Simulation summary

crystal; symmetry; case; method; result
NbW3C2N2; Pmm2; +1% biaxial strain in the (001) plane; r²SCAN; "longest center-to-vertex distance in the C coordination polyhedron 2.262 Å; out-of-plane strain normal to (001) -0.518 %"
cohenite (iron carbide); -; -; GGA-PBE; longest center-to-vertex distance in the C coordination polyhedron 2.010 Å
Si7C4Ge3; Imm2; -; GGA-PBEsol; longest center-to-vertex distance in the C coordination polyhedron 1.952 Å
TiTa2NbC4; P2/m; -0.8% uniaxial strain along [010]; GGA-PBE; "longest center-to-vertex distance in the C coordination polyhedron 2.240 Å; strain averaged over the two transverse directions 0.175 %"
TaWTi6C8; P2/m; -0.75% uniaxial strain along [010]; GGA-PBEsol; "longest center-to-vertex distance in the C coordination polyhedron 2.187 Å; strain averaged over the two transverse directions 0.163 %"
CO2 (carbon dioxide); Ima2; +1% biaxial strain in the (010) plane; GGA-PBEsol; "longest center-to-vertex distance in the C coordination polyhedron 1.411 Å; out-of-plane strain normal to (010) -1.266 %"
Nb4MnC2S4; P2/m; +2% uniaxial strain along [100]; GGA-PBEsol; "longest center-to-vertex distance in the C coordination polyhedron 2.248 Å; strain averaged over the two transverse directions -0.447 %"
GeSi2C2Sn; Imm2; -; r²SCAN; longest center-to-vertex distance in the C coordination polyhedron 2.028 Å
Co2C (dicobalt carbide); Pnnm; +3.6% biaxial strain in the (001) plane; GGA-PBE; "longest center-to-vertex distance in the C coordination polyhedron 1.954 Å; out-of-plane strain normal to (001) -2.943 %"
Nb2CSi; Pmmn; at 4 GPa; r²SCAN; "longest center-to-vertex distance in the C coordination polyhedron 2.388 Å; relative change in volume ΔV/V_0 -2.037 %"
Si6C5Ge; Cm; -0.8% uniaxial strain along [001]; GGA-PBEsol; "longest center-to-vertex distance in the C coordination polyhedron 1.990 Å; strain averaged over the two transverse directions 0.192 %"
Hf4CN3; Cmmm; -0.5% biaxial strain in the (001) plane; GGA-PBE; "longest center-to-vertex distance in the C coordination polyhedron 2.269 Å; out-of-plane strain normal to (001) 0.313 %"
Hf2Zr2CN3; Imm2; +1% biaxial strain in the (010) plane; GGA-PBEsol; "longest center-to-vertex distance in the C coordination polyhedron 2.297 Å; out-of-plane strain normal to (010) -0.349 %"
Sb2CO5; Imm2; at 1.5 GPa; PBE+D3(BJ); "longest center-to-vertex distance in the C coordination polyhedron 1.286 Å; relative change in volume ΔV/V_0 -1.765 %"
SnSi9C2; Cm; -1% uniaxial strain along [010]; GGA-PBEsol; "longest center-to-vertex distance in the C coordination polyhedron 2.181 Å; strain averaged over the two transverse directions 0.223 %"
Ti4CN3; Pmmm; at 3 GPa; GGA-PBEsol; "longest center-to-vertex distance in the C coordination polyhedron 2.121 Å; relative change in volume ΔV/V_0 -0.997 %"
Ta2TiVC4; Pmmm; -1.6% biaxial strain in the (010) plane; GGA-PBEsol; "longest center-to-vertex distance in the C coordination polyhedron 2.183 Å; out-of-plane strain normal to (010) 0.526 %"
SnSi5C6; Cm; -0.75% uniaxial strain along [001]; GGA-PBE; "longest center-to-vertex distance in the C coordination polyhedron 2.147 Å; strain averaged over the two transverse directions 0.083 %"
SrNb2C2; P2/m; -1% biaxial strain in the (010) plane; r²SCAN; "longest center-to-vertex distance in the C coordination polyhedron 2.170 Å; out-of-plane strain normal to (010) 0.573 %"
HfTiC2; Pmmn; -; GGA-PBE; longest center-to-vertex distance in the C coordination polyhedron 2.315 Å
Ta2W2CN3; Imm2; -; r²SCAN; longest center-to-vertex distance in the C coordination polyhedron 2.221 Å
Ta3TiC4; Pmmm; +1.5% uniaxial strain along [010]; GGA-PBE; "longest center-to-vertex distance in the C coordination polyhedron 2.259 Å; strain averaged over the two transverse directions -0.197 %"
GeSiCSn; Pmm2; at 8 GPa; r²SCAN; "longest center-to-vertex distance in the C coordination polyhedron 1.874 Å; relative change in volume ΔV/V_0 -6.731 %"
Na2CO3; C2/m; +3% uniaxial strain along [001]; GGA-PBEsol; "longest center-to-vertex distance in the C coordination polyhedron 1.297 Å; strain averaged over the two transverse directions -0.523 %"
Nb3CN2; C2/m; +3.6% uniaxial strain along [001]; r²SCAN; "longest center-to-vertex distance in the C coordination polyhedron 2.211 Å; strain averaged over the two transverse directions -1.065 %"
Nb5V2C3N4; Imm2; +1.2% biaxial strain in the (001) plane; GGA-PBEsol; "longest center-to-vertex distance in the C coordination polyhedron 2.204 Å; out-of-plane strain normal to (001) -0.942 %"
Ge5SnSiC5; Pm; +0.5% uniaxial strain along [010]; GGA-PBEsol; "longest center-to-vertex distance in the C coordination polyhedron 2.098 Å; strain averaged over the two transverse directions -0.074 %"
CSi7; Cm; -1.5% biaxial strain in the (001) plane; GGA-PBEsol; "longest center-to-vertex distance in the C coordination polyhedron 2.058 Å; out-of-plane strain normal to (001) 1.104 %"
CdCO; I212121; +1% biaxial strain in the (001) plane; GGA-PBEsol; "longest center-to-vertex distance in the C coordination polyhedron 1.430 Å; out-of-plane strain normal to (001) -0.811 %"
Si2C3; Imma; at 3 GPa; GGA-PBEsol; "longest center-to-vertex distance in the C coordination polyhedron 1.723 Å; relative change in volume ΔV/V_0 -1.353 %"
Nb6CP5; P2/m; at 3 GPa; GGA-PBEsol; "longest center-to-vertex distance in the C coordination polyhedron 2.229 Å; relative change in volume ΔV/V_0 -1.534 %"
Ta5NbC6; C2/m; +1.6% uniaxial strain along [100]; r²SCAN; "longest center-to-vertex distance in the C coordination polyhedron 2.265 Å; strain averaged over the two transverse directions -0.397 %"